Relaxed structures from a DFT study of these cases:
- tricarbonyl(2,3-dimethylbutadiene)ruthenium adsorbed on chlorinated monoclinic HfO2(-111), with 2.3 terminal Cl and 6.9 bridging Cl per nm²
- the reaction Ru(dmbd)(CO)3 → Ru(dmbd)(CO)2* + CO (Ru(dmbd)(CO)3 = tricarbonyl(2,3-dimethylbutadiene)ruthenium) on chlorinated monoclinic HfO2(-111), with 2.3 terminal Cl and 6.9 bridging Cl per nm²

They can include metastable forms and reference structures, such as a clean host or a free molecule. Learned potentials proposed many of the starting structures, and made any amorphous part.

A slab (C9Cl24H10Hf36O63Ru), relaxed in r2SCAN+rVV10 with the first 42 atoms held:
143
Lattice="11.8704 0 0 -4.9449 11.0328 0 0 0 32.5" pbc="T T F"
Cl 4.512 2.11 6
Cl -1.092 5.788 6.001
Cl 5.172 9.465 6
Cl -0.351 2.509 6.469
Cl 5.913 6.187 6.468
Cl 0.31 9.863 6.469
Cl 7.944 3.608 6.684
Cl 2.34 7.286 6.684
Cl -3.265 10.963 6.684
Cl 7.888 0.628 6.99
Cl 2.283 4.305 6.99
Cl -3.322 7.982 6.99
O 10.39 0.469 8.192
Hf 9.594 2.335 8.177
O 4.785 4.146 8.191
Hf 3.989 6.012 8.177
O -0.821 7.824 8.192
Hf -1.616 9.69 8.177
Hf 3.752 2.41 8.281
Hf -1.853 6.087 8.281
Hf 4.412 9.765 8.281
O 4.139 0.48 8.472
O -1.466 4.158 8.473
O 4.799 7.835 8.473
Hf 6.124 0.074 8.667
Hf 0.519 3.752 8.666
Hf 6.784 7.429 8.666
O 1.78 2.051 8.759
O 8.045 5.728 8.76
O 2.44 9.406 8.759
Hf 0.452 0.42 8.874
Hf 6.717 4.098 8.874
Hf 1.112 7.775 8.874
O 5.896 2.092 9.122
O 0.29 5.77 9.122
O 6.556 9.447 9.122
O -0.585 2.196 9.509
O 5.68 5.873 9.509
O 0.076 9.551 9.509
O 8.383 2.891 9.671
O 2.778 6.569 9.671
O -2.828 10.246 9.671
O 3.76 2.921 10.388
O -1.846 6.599 10.389
O 4.42 10.276 10.388
O 6.624 0.19 10.747
O 1.019 3.868 10.747
O 7.284 7.545 10.747
O 0.23 0.289 10.985
O 6.495 3.967 10.985
O 0.889 7.644 10.985
Hf 5.439 2.032 11.284
Hf -0.167 5.709 11.283
Hf 6.099 9.387 11.283
O 4.191 0.409 11.45
O -1.413 4.087 11.45
O 4.853 7.765 11.451
Hf -0.273 2.316 11.623
Hf 5.992 5.993 11.623
Hf 0.387 9.67 11.623
Hf 8.527 3.478 11.667
Hf 2.923 7.156 11.666
Hf -2.683 10.831 11.668
O 9.672 1.691 11.828
O 4.067 5.369 11.829
O -1.538 9.045 11.829
Hf 8.428 0.063 11.98
Hf 2.825 3.739 11.98
Hf -2.783 7.416 11.982
O 1.754 1.82 12.296
O 8.019 5.497 12.296
O 2.415 9.175 12.295
O 7.239 1.91 12.514
O 1.634 5.587 12.514
O -3.973 9.262 12.518
O 4.497 2.842 12.883
O -1.111 6.516 12.885
O 5.158 10.199 12.883
O -0.124 2.906 13.644
O 6.143 6.582 13.644
O 0.538 10.262 13.641
O 8.847 3.587 13.75
O 3.242 7.265 13.749
O -2.367 10.94 13.751
O 7.976 0.001 14.143
O 2.372 3.679 14.144
O -3.234 7.355 14.147
Hf 1.546 1.678 14.412
Hf 7.812 5.353 14.414
Hf 2.208 9.033 14.412
O 0.208 0.057 14.509
O 6.471 3.736 14.504
O 0.868 7.417 14.501
Hf 7.732 2.022 14.571
Hf 2.129 5.702 14.565
Hf -3.478 9.376 14.574
O 9.72 1.62 14.803
O 4.112 5.3 14.811
O -1.493 8.977 14.805
Hf 4.499 3.369 14.991
Hf -1.105 7.045 14.987
Hf 5.16 10.723 14.985
O 3.462 1.629 15.112
Hf -1.355 3.443 15.14
O -2.146 5.306 15.129
Hf 4.912 7.121 15.139
O 4.125 8.984 15.113
Hf -0.694 10.798 15.136
Cl 0.385 5.149 16.25
Cl 5.981 1.465 16.264
Cl 6.643 8.827 16.271
Cl 0.313 2.171 16.609
Cl 6.581 5.845 16.61
Cl 0.972 9.521 16.605
Cl 8.569 3.242 16.789
Cl 2.984 6.939 16.81
Cl -2.621 10.617 16.81
Cl 3.779 3.663 17.288
Cl -1.825 7.364 17.283
Cl 4.415 11.02 17.281
H -1.202 5.046 18.614
H 8.762 5.345 18.946
H 10.888 1.287 19.302
H 0.302 4.292 19.321
C -0.776 4.401 19.374
H 7.689 1.822 19.798
C 8.475 4.82 19.849
C 10.354 3.272 19.867
C -0.838 1.965 20.149
C 8.966 3.492 20.11
H 7.461 5.027 20.175
H 0.235 2.113 20.277
C 8.061 2.421 20.637
O -1.321 7.977 20.923
H 10.644 1.469 21.037
H 7.197 2.858 21.137
C -1.468 6.855 21.095
H 8.558 1.743 21.329
Ru -1.731 4.968 21.279
C -0.183 4.542 22.318
C 8.983 4.971 22.799
O 0.761 4.266 22.906
O 8.256 4.962 23.685

A slab (C9Cl24H10Hf36O63Ru), relaxed in r2SCAN+rVV10 with the first 42 atoms held:
143
Lattice="11.8704 0 0 -4.9449 11.0328 0 0 0 32.5" pbc="T T F"
Cl 4.512 2.11 6
Cl -1.092 5.788 6.001
Cl 5.172 9.465 6
Cl -0.351 2.509 6.469
Cl 5.913 6.187 6.468
Cl 0.31 9.863 6.469
Cl 7.944 3.608 6.684
Cl 2.34 7.286 6.684
Cl -3.265 10.963 6.684
Cl 7.888 0.628 6.99
Cl 2.283 4.305 6.99
Cl -3.322 7.982 6.99
O 10.39 0.469 8.192
Hf 9.594 2.335 8.177
O 4.785 4.146 8.191
Hf 3.989 6.012 8.177
O -0.821 7.824 8.192
Hf -1.616 9.69 8.177
Hf 3.752 2.41 8.281
Hf -1.853 6.087 8.281
Hf 4.412 9.765 8.281
O 4.139 0.48 8.472
O -1.466 4.158 8.473
O 4.799 7.835 8.473
Hf 6.124 0.074 8.667
Hf 0.519 3.752 8.666
Hf 6.784 7.429 8.666
O 1.78 2.051 8.759
O 8.045 5.728 8.76
O 2.44 9.406 8.759
Hf 0.452 0.42 8.874
Hf 6.717 4.098 8.874
Hf 1.112 7.775 8.874
O 5.896 2.092 9.122
O 0.29 5.77 9.122
O 6.556 9.447 9.122
O -0.585 2.196 9.509
O 5.68 5.873 9.509
O 0.076 9.551 9.509
O 8.383 2.891 9.671
O 2.778 6.569 9.671
O -2.828 10.246 9.671
O 3.76 2.921 10.389
O -1.845 6.598 10.388
O 4.419 10.276 10.387
O 6.624 0.19 10.748
O 1.019 3.868 10.747
O 7.284 7.545 10.747
O 0.23 0.29 10.985
O 6.494 3.966 10.986
O 0.89 7.644 10.985
Hf 5.438 2.033 11.285
Hf -0.166 5.709 11.283
Hf 6.098 9.388 11.281
O 4.193 0.409 11.45
O -1.414 4.087 11.452
O 4.852 7.765 11.452
Hf -0.273 2.316 11.623
Hf 5.992 5.992 11.623
Hf 0.387 9.67 11.624
Hf 8.527 3.476 11.668
Hf 2.922 7.154 11.668
Hf -2.682 10.834 11.666
O 9.672 1.691 11.828
O 4.067 5.369 11.829
O -1.538 9.047 11.829
Hf 8.427 0.063 11.98
Hf 2.825 3.739 11.983
Hf -2.782 7.417 11.979
O 1.755 1.82 12.296
O 8.02 5.497 12.294
O 2.414 9.174 12.296
O 7.237 1.908 12.518
O 1.633 5.584 12.517
O -3.971 9.266 12.513
O 4.496 2.842 12.886
O -1.108 6.523 12.882
O 5.158 10.2 12.881
O -0.121 2.908 13.642
O 6.141 6.58 13.642
O 0.536 10.258 13.645
O 8.842 3.583 13.751
O 3.238 7.261 13.751
O -2.36 10.944 13.75
O 7.975 0 14.14
O 2.371 3.678 14.148
O -3.234 7.357 14.141
Hf 1.548 1.679 14.413
Hf 7.812 5.354 14.411
Hf 2.206 9.031 14.414
O 0.211 0.064 14.5
O 6.473 3.734 14.512
O 0.867 7.412 14.505
Hf 7.732 2.019 14.575
Hf 2.126 5.699 14.573
Hf -3.476 9.38 14.565
O 9.718 1.623 14.804
O 4.111 5.3 14.812
O -1.493 8.977 14.812
Hf 4.5 3.369 14.997
Hf -1.106 7.046 14.983
Hf 5.161 10.722 14.979
O 3.461 1.63 15.124
Hf -1.354 3.442 15.136
O -2.139 5.305 15.105
Hf 4.912 7.12 15.138
O 4.126 8.981 15.107
Hf -0.694 10.799 15.142
Cl 6.647 8.835 16.247
Cl 5.986 1.465 16.27
Cl 0.378 5.144 16.268
Cl 0.306 2.159 16.61
Cl 6.586 5.857 16.603
Cl 0.967 9.517 16.609
Cl 8.592 3.266 16.812
Cl 2.979 6.941 16.806
Cl -2.618 10.608 16.817
Cl 3.795 3.674 17.295
Cl -1.85 7.327 17.28
Cl 4.367 11.023 17.257
H 5.267 8.638 18.607
H 6.369 10.284 18.842
H 8.061 6.042 19.259
H 4.897 7.034 19.384
C 5.524 7.92 19.376
H -2.114 8.862 19.652
C 6.987 10.17 19.724
C 6.888 7.74 19.803
H 0.591 0.04 20.01
C 7.657 8.926 19.992
C 7.433 6.372 20.093
H 6.621 5.653 20.203
C -2.803 8.912 20.501
O 3.303 10.771 20.912
H 8.043 6.342 20.995
H -2.586 9.831 21.046
C 4.238 10.129 21.071
H -2.592 8.065 21.15
Ru 5.817 9.064 21.23
C 5.119 7.668 22.335
C 6.63 9.98 22.699
O 4.684 6.812 22.96
O 7.137 10.554 23.551

A slab (C9Cl24H10Hf36O63Ru), relaxed in r2SCAN+rVV10 with the first 42 atoms held:
143
Lattice="11.8704 0 0 -4.9449 11.0328 0 0 0 32.5" pbc="T T F"
Cl 4.512 2.11 6
Cl -1.092 5.788 6.001
Cl 5.172 9.465 6
Cl -0.351 2.509 6.469
Cl 5.913 6.187 6.468
Cl 0.31 9.863 6.469
Cl 7.944 3.608 6.684
Cl 2.34 7.286 6.684
Cl -3.265 10.963 6.684
Cl 7.888 0.628 6.99
Cl 2.283 4.305 6.99
Cl -3.322 7.982 6.99
O 10.39 0.469 8.192
Hf 9.594 2.335 8.177
O 4.785 4.146 8.191
Hf 3.989 6.012 8.177
O -0.821 7.824 8.192
Hf -1.616 9.69 8.177
Hf 3.752 2.41 8.281
Hf -1.853 6.087 8.281
Hf 4.412 9.765 8.281
O 4.139 0.48 8.472
O -1.466 4.158 8.473
O 4.799 7.835 8.473
Hf 6.124 0.074 8.667
Hf 0.519 3.752 8.666
Hf 6.784 7.429 8.666
O 1.78 2.051 8.759
O 8.045 5.728 8.76
O 2.44 9.406 8.759
Hf 0.452 0.42 8.874
Hf 6.717 4.098 8.874
Hf 1.112 7.775 8.874
O 5.896 2.092 9.122
O 0.29 5.77 9.122
O 6.556 9.447 9.122
O -0.585 2.196 9.509
O 5.68 5.873 9.509
O 0.076 9.551 9.509
O 8.383 2.891 9.671
O 2.778 6.569 9.671
O -2.828 10.246 9.671
O 3.76 2.922 10.388
O -1.846 6.599 10.389
O 4.42 10.276 10.387
O 6.624 0.19 10.747
O 1.019 3.868 10.747
O 7.284 7.545 10.747
O 0.229 0.289 10.985
O 6.494 3.967 10.985
O 0.89 7.644 10.986
Hf 5.438 2.032 11.283
Hf -0.167 5.71 11.284
Hf 6.099 9.387 11.283
O 4.192 0.409 11.45
O -1.413 4.087 11.45
O 4.851 7.764 11.451
Hf -0.273 2.315 11.623
Hf 5.992 5.993 11.623
Hf 0.387 9.67 11.623
Hf 8.528 3.479 11.666
Hf 2.922 7.154 11.668
Hf -2.683 10.832 11.667
O 9.672 1.692 11.829
O 4.067 5.368 11.83
O -1.538 9.047 11.828
Hf 8.429 0.061 11.979
Hf 2.823 3.739 11.982
Hf -2.782 7.417 11.981
O 1.754 1.82 12.296
O 8.02 5.498 12.295
O 2.414 9.175 12.296
O 7.239 1.909 12.513
O 1.633 5.586 12.518
O -3.971 9.264 12.515
O 4.494 2.838 12.884
O -1.108 6.521 12.884
O 5.157 10.197 12.882
O -0.123 2.907 13.643
O 6.142 6.584 13.642
O 0.535 10.259 13.644
O 8.847 3.588 13.749
O 3.239 7.264 13.752
O -2.364 10.943 13.751
O 7.977 0.001 14.142
O 2.371 3.678 14.147
O -3.235 7.356 14.145
Hf 1.545 1.678 14.413
Hf 7.812 5.356 14.412
Hf 2.206 9.034 14.412
O 0.206 0.058 14.504
O 6.473 3.738 14.503
O 0.868 7.413 14.51
Hf 7.734 2.024 14.565
Hf 2.127 5.7 14.572
Hf -3.479 9.377 14.572
O 9.718 1.623 14.806
O 4.111 5.3 14.808
O -1.493 8.976 14.808
Hf 4.5 3.367 14.988
Hf -1.105 7.046 14.99
Hf 5.159 10.724 14.987
O 3.454 1.631 15.132
Hf -1.354 3.443 15.139
O -2.141 5.305 15.115
Hf 4.911 7.121 15.138
O 4.121 8.984 15.117
Hf -0.697 10.799 15.14
Cl 5.985 1.456 16.238
Cl 0.381 5.147 16.269
Cl 6.64 8.824 16.265
Cl 0.316 2.168 16.609
Cl 6.583 5.848 16.605
Cl 0.974 9.523 16.611
Cl 8.584 3.255 16.809
Cl 2.988 6.937 16.816
Cl -2.633 10.599 16.802
Cl 3.822 3.685 17.293
Cl -1.835 7.338 17.285
Cl 4.443 11.03 17.283
H 4.201 1.45 18.777
H 6.077 2.1 18.888
H -0.203 8.737 19.282
H 2.868 9.737 19.42
C 4.033 0.727 19.567
H 2.997 0.424 19.672
C 6.592 1.591 19.693
C 6.375 0.19 19.938
H 7.593 1.963 19.881
C 0.08 10.767 19.882
C -0.308 9.35 20.183
C 2.564 10.31 20.301
H -1.355 9.298 20.484
H 3.431 10.886 20.625
H 0.3 8.899 20.965
H 2.302 9.603 21.087
O 4.195 4.295 21.194
Ru 5.149 1.394 21.344
C 4.551 3.211 21.293
C 3.855 0.68 22.556
C 6.491 1.544 22.696
O 3.059 0.231 23.247
O 7.324 1.629 23.478

A slab (C9Cl24H10Hf36O63Ru), relaxed in r2SCAN+rVV10 with the first 42 atoms held:
143
Lattice="11.8704 0 0 -4.9449 11.0328 0 0 0 32.5" pbc="T T F"
Cl 4.512 2.11 6
Cl -1.092 5.788 6.001
Cl 5.172 9.465 6
Cl -0.351 2.509 6.469
Cl 5.913 6.187 6.468
Cl 0.31 9.863 6.469
Cl 7.944 3.608 6.684
Cl 2.34 7.286 6.684
Cl -3.265 10.963 6.684
Cl 7.888 0.628 6.99
Cl 2.283 4.305 6.99
Cl -3.322 7.982 6.99
O 10.39 0.469 8.192
Hf 9.594 2.335 8.177
O 4.785 4.146 8.191
Hf 3.989 6.012 8.177
O -0.821 7.824 8.192
Hf -1.616 9.69 8.177
Hf 3.752 2.41 8.281
Hf -1.853 6.087 8.281
Hf 4.412 9.765 8.281
O 4.139 0.48 8.472
O -1.466 4.158 8.473
O 4.799 7.835 8.473
Hf 6.124 0.074 8.667
Hf 0.519 3.752 8.666
Hf 6.784 7.429 8.666
O 1.78 2.051 8.759
O 8.045 5.728 8.76
O 2.44 9.406 8.759
Hf 0.452 0.42 8.874
Hf 6.717 4.098 8.874
Hf 1.112 7.775 8.874
O 5.896 2.092 9.122
O 0.29 5.77 9.122
O 6.556 9.447 9.122
O -0.585 2.196 9.509
O 5.68 5.873 9.509
O 0.076 9.551 9.509
O 8.383 2.891 9.671
O 2.778 6.569 9.671
O -2.828 10.246 9.671
O 3.76 2.921 10.388
O -1.846 6.598 10.389
O 4.42 10.276 10.387
O 6.624 0.191 10.747
O 1.019 3.867 10.747
O 7.284 7.545 10.747
O 0.229 0.29 10.985
O 6.495 3.967 10.985
O 0.889 7.644 10.986
Hf 5.439 2.032 11.283
Hf -0.167 5.71 11.285
Hf 6.1 9.387 11.281
O 4.192 0.409 11.449
O -1.413 4.086 11.452
O 4.851 7.765 11.451
Hf -0.273 2.315 11.624
Hf 5.992 5.993 11.622
Hf 0.387 9.671 11.623
Hf 8.528 3.477 11.668
Hf 2.922 7.154 11.668
Hf -2.683 10.833 11.667
O 9.672 1.691 11.83
O 4.067 5.369 11.827
O -1.538 9.047 11.829
Hf 8.427 0.062 11.979
Hf 2.824 3.739 11.982
Hf -2.781 7.417 11.981
O 1.755 1.82 12.296
O 8.021 5.497 12.295
O 2.413 9.175 12.296
O 7.238 1.91 12.517
O 1.632 5.584 12.517
O -3.971 9.265 12.513
O 4.496 2.841 12.883
O -1.109 6.52 12.885
O 5.157 10.199 12.881
O -0.124 2.903 13.646
O 6.144 6.584 13.64
O 0.537 10.263 13.644
O 3.235 7.262 13.749
O -2.363 10.944 13.749
O 8.848 3.585 13.753
O 7.978 0.002 14.141
O 2.37 3.676 14.147
O -3.235 7.358 14.145
Hf 1.549 1.676 14.414
Hf 7.813 5.357 14.41
Hf 2.204 9.032 14.413
O 0.205 0.06 14.501
O 6.477 3.738 14.507
O 0.867 7.413 14.507
Hf 7.734 2.022 14.572
Hf 2.125 5.698 14.572
Hf -3.477 9.379 14.57
O 9.718 1.623 14.819
O 4.112 5.299 14.797
O -1.491 8.978 14.806
Hf 4.504 3.368 14.988
Hf -1.106 7.047 14.993
Hf 5.158 10.722 14.977
O 3.463 1.63 15.127
Hf -1.353 3.446 15.141
O -2.145 5.308 15.119
Hf 4.909 7.119 15.133
O 4.124 8.981 15.103
Hf -0.691 10.799 15.143
Cl 5.991 1.468 16.263
Cl 0.376 5.147 16.264
Cl 6.637 8.827 16.263
Cl 0.319 2.169 16.615
Cl 6.584 5.851 16.603
Cl 0.97 9.523 16.609
Cl 8.6 3.257 16.824
Cl 2.985 6.936 16.808
Cl -2.65 10.607 16.781
Cl 3.818 3.695 17.281
Cl -1.832 7.35 17.289
Cl 4.404 10.999 17.274
H 6.964 10.738 18.884
O 4.185 0.79 19.008
H 10.819 1.465 19.155
O 1.296 4.452 19.319
H -3.623 9.695 19.526
C 3.358 1.246 19.663
C -4.526 10.251 19.782
C 1.639 3.506 19.871
H 6.591 9.523 20.104
C 10.662 1.763 20.19
H 10.508 2.842 20.225
H 9.734 1.289 20.526
C 0.687 0.181 20.899
Ru 2.053 1.931 20.874
C -0.085 1.363 21.097
H -2.498 10.189 21.593
C -3.176 11.003 21.827
C 3.287 2.667 22.134
C 0.307 2.202 22.195
H -0.175 3.171 22.255
H 1.606 0.113 22.888
O 3.987 3.094 22.933
H 0.544 1.765 23.157

A slab (C9Cl24H10Hf36O63Ru), relaxed in r2SCAN+rVV10 with the first 42 atoms held:
143
Lattice="11.8704 0 0 -4.9449 11.0328 0 0 0 32.5" pbc="T T F"
Cl 4.512 2.11 6
Cl -1.092 5.788 6.001
Cl 5.172 9.465 6
Cl -0.351 2.509 6.469
Cl 5.913 6.187 6.468
Cl 0.31 9.863 6.469
Cl 7.944 3.608 6.684
Cl 2.34 7.286 6.684
Cl -3.265 10.963 6.684
Cl 7.888 0.628 6.99
Cl 2.283 4.305 6.99
Cl -3.322 7.982 6.99
O 10.39 0.469 8.192
Hf 9.594 2.335 8.177
O 4.785 4.146 8.191
Hf 3.989 6.012 8.177
O -0.821 7.824 8.192
Hf -1.616 9.69 8.177
Hf 3.752 2.41 8.281
Hf -1.853 6.087 8.281
Hf 4.412 9.765 8.281
O 4.139 0.48 8.472
O -1.466 4.158 8.473
O 4.799 7.835 8.473
Hf 6.124 0.074 8.667
Hf 0.519 3.752 8.666
Hf 6.784 7.429 8.666
O 1.78 2.051 8.759
O 8.045 5.728 8.76
O 2.44 9.406 8.759
Hf 0.452 0.42 8.874
Hf 6.717 4.098 8.874
Hf 1.112 7.775 8.874
O 5.896 2.092 9.122
O 0.29 5.77 9.122
O 6.556 9.447 9.122
O -0.585 2.196 9.509
O 5.68 5.873 9.509
O 0.076 9.551 9.509
O 8.383 2.891 9.671
O 2.778 6.569 9.671
O -2.828 10.246 9.671
O 3.76 2.92 10.388
O -1.845 6.599 10.388
O 4.419 10.276 10.389
O 6.624 0.19 10.748
O 1.019 3.868 10.747
O 7.284 7.546 10.747
O 0.23 0.289 10.985
O 6.495 3.966 10.985
O 0.89 7.644 10.986
Hf 5.439 2.032 11.284
Hf -0.166 5.709 11.284
Hf 6.097 9.388 11.284
O 4.192 0.409 11.452
O -1.413 4.086 11.451
O 4.851 7.765 11.451
Hf -0.273 2.314 11.621
Hf 5.991 5.994 11.622
Hf 0.388 9.671 11.624
Hf 8.528 3.475 11.666
Hf 2.921 7.155 11.668
Hf -2.683 10.832 11.667
O 9.672 1.691 11.826
O 4.067 5.369 11.827
O -1.537 9.046 11.829
Hf 8.43 0.061 11.984
Hf 2.823 3.74 11.981
Hf -2.781 7.418 11.979
O 1.756 1.819 12.295
O 8.02 5.497 12.292
O 2.415 9.175 12.297
O 7.239 1.907 12.519
O 1.633 5.586 12.516
O -3.972 9.264 12.517
O 4.498 2.845 12.883
O -1.11 6.518 12.884
O 5.157 10.199 12.885
O -0.12 2.905 13.639
O 6.141 6.584 13.642
O 0.537 10.259 13.644
O 8.845 3.585 13.75
O 3.24 7.263 13.75
O -2.366 10.939 13.751
O 7.973 -0.001 14.149
O 2.371 3.678 14.143
O -3.234 7.356 14.143
Hf 1.549 1.677 14.41
Hf 7.813 5.355 14.404
Hf 2.207 9.03 14.415
O 0.209 0.058 14.509
O 6.476 3.733 14.509
O 0.865 7.413 14.505
Hf 7.733 2.02 14.574
Hf 2.129 5.699 14.574
Hf -3.48 9.377 14.572
O 9.719 1.621 14.799
O 4.115 5.3 14.805
O -1.495 8.977 14.812
Hf 4.5 3.369 14.987
Hf -1.107 7.045 14.989
Hf 5.162 10.723 14.995
O 3.467 1.627 15.109
Hf -1.353 3.443 15.13
O -2.146 5.305 15.117
Hf 4.912 7.122 15.141
O 4.126 8.983 15.113
Hf -0.693 10.798 15.138
Cl 5.982 1.48 16.278
Cl 0.374 5.144 16.264
Cl 6.647 8.821 16.269
Cl 0.31 2.166 16.604
Cl 6.588 5.841 16.597
Cl 0.975 9.529 16.608
Cl 8.607 3.242 16.813
Cl 2.97 6.937 16.796
Cl -2.617 10.618 16.814
Cl 3.74 3.675 17.271
Cl -1.826 7.344 17.287
Cl 4.436 11.022 17.286
H 6.676 3.996 18.733
H 8.234 5.232 18.914
O 5.275 7.546 19.109
H 5.402 3.154 19.712
C 6.323 3.725 19.719
C 5.705 6.776 19.845
C 8.427 5.401 19.965
H -2.691 6.159 20.153
C 7.259 3.425 20.768
C 8.368 4.31 20.899
Ru 6.492 5.496 21.019
H 7.586 1.395 21.321
H 10.183 3.478 21.637
H 5.977 1.995 21.712
C 7.033 2.265 21.691
C 9.401 4.164 21.975
C 4.945 5.008 22.031
H -1.994 5.123 22.18
C 7.135 6.696 22.362
O 4.012 4.68 22.608
H 7.361 2.459 22.71
H 8.996 3.773 22.907
O 7.553 7.408 23.157

A slab (C9Cl24H10Hf36O63Ru), relaxed in r2SCAN+rVV10 with the first 42 atoms held:
143
Lattice="11.8704 0 0 -4.9449 11.0328 0 0 0 32.5" pbc="T T F"
Cl 4.512 2.11 6
Cl -1.092 5.788 6.001
Cl 5.172 9.465 6
Cl -0.351 2.509 6.469
Cl 5.913 6.187 6.468
Cl 0.31 9.863 6.469
Cl 7.944 3.608 6.684
Cl 2.34 7.286 6.684
Cl -3.265 10.963 6.684
Cl 7.888 0.628 6.99
Cl 2.283 4.305 6.99
Cl -3.322 7.982 6.99
O 10.39 0.469 8.192
Hf 9.594 2.335 8.177
O 4.785 4.146 8.191
Hf 3.989 6.012 8.177
O -0.821 7.824 8.192
Hf -1.616 9.69 8.177
Hf 3.752 2.41 8.281
Hf -1.853 6.087 8.281
Hf 4.412 9.765 8.281
O 4.139 0.48 8.472
O -1.466 4.158 8.473
O 4.799 7.835 8.473
Hf 6.124 0.074 8.667
Hf 0.519 3.752 8.666
Hf 6.784 7.429 8.666
O 1.78 2.051 8.759
O 8.045 5.728 8.76
O 2.44 9.406 8.759
Hf 0.452 0.42 8.874
Hf 6.717 4.098 8.874
Hf 1.112 7.775 8.874
O 5.896 2.092 9.122
O 0.29 5.77 9.122
O 6.556 9.447 9.122
O -0.585 2.196 9.509
O 5.68 5.873 9.509
O 0.076 9.551 9.509
O 8.383 2.891 9.671
O 2.778 6.569 9.671
O -2.828 10.246 9.671
O 3.765 2.919 10.386
O -1.849 6.605 10.386
O 4.42 10.273 10.392
O 6.628 0.19 10.744
O 1.019 3.868 10.742
O 7.281 7.547 10.752
O 0.228 0.286 10.984
O 6.492 3.963 10.987
O 0.891 7.65 10.985
Hf 5.456 2.021 11.263
Hf -0.175 5.715 11.284
Hf 6.1 9.387 11.287
O 4.196 0.412 11.445
O -1.413 4.086 11.445
O 4.852 7.761 11.455
Hf -0.277 2.311 11.621
Hf 5.989 5.993 11.63
Hf 0.388 9.671 11.628
Hf 8.527 3.479 11.67
Hf 2.921 7.156 11.672
Hf -2.681 10.835 11.666
O 9.671 1.69 11.826
O 4.065 5.358 11.838
O -1.534 9.051 11.832
Hf 8.435 0.06 11.988
Hf 2.798 3.744 11.957
Hf -2.782 7.422 11.984
O 1.758 1.819 12.282
O 8.016 5.501 12.297
O 2.417 9.176 12.304
O 7.241 1.904 12.516
O 1.627 5.592 12.501
O -3.964 9.273 12.518
O 4.496 2.824 12.876
O -1.116 6.522 12.88
O 5.16 10.196 12.888
O -0.12 2.892 13.63
O 0.545 10.29 13.643
O 8.855 3.589 13.746
O 6.117 6.553 13.66
O 3.253 7.251 13.754
O -2.356 10.963 13.758
O 2.379 3.678 14.113
O -3.245 7.359 14.14
O 7.988 0.008 14.16
Hf 1.536 1.682 14.411
Hf 7.807 5.358 14.414
Hf 2.214 9.038 14.42
O 0.216 0.049 14.522
O 6.476 3.73 14.469
O 0.873 7.445 14.493
Hf 7.76 2.025 14.579
Hf 2.102 5.712 14.568
Hf -3.466 9.375 14.578
O 9.743 1.626 14.808
O -1.479 8.984 14.789
Hf 4.505 3.347 14.862
O 4.088 5.264 14.885
Hf -1.099 7.037 15
Hf 5.168 10.724 15.006
Hf -1.334 3.467 15.138
O -2.163 5.315 15.123
O 4.122 8.983 15.135
Hf -0.695 10.804 15.139
O 3.437 1.652 15.192
Hf 4.89 7.109 15.169
Cl 0.367 5.16 16.218
Cl 5.963 1.526 16.267
Cl 6.654 8.786 16.262
Cl 0.359 2.204 16.595
Cl 6.545 5.795 16.63
Cl 0.986 9.558 16.608
Cl 8.596 3.254 16.79
Cl 2.962 6.9 16.813
Cl -2.615 10.582 16.82
O 3.883 3.635 16.998
Cl 9.442 0.004 17.303
Cl -1.828 7.357 17.269
C 4.058 3.396 18.147
Cl 1.275 4.893 18.992
H 1.633 0.929 19.167
H 3.931 0.376 19.252
H 1.14 2.507 19.816
O 7.554 2.623 19.787
C 6.437 2.864 19.807
Ru 4.544 3.145 19.906
C 4.107 0.991 20.128
C 1.601 1.548 20.063
C 4.468 5.065 20.158
O 4.452 6.193 20.318
C 2.974 1.716 20.631
H 4.836 0.574 20.812
H 0.968 1.037 20.795
H 1.518 3.95 21.409
C 3.238 2.671 21.658
C 4.6 2.781 22.097
C 2.158 3.554 22.2
H 5.194 1.891 22.265
H 4.83 3.602 22.765
H 2.586 4.39 22.752
H 1.539 2.978 22.895
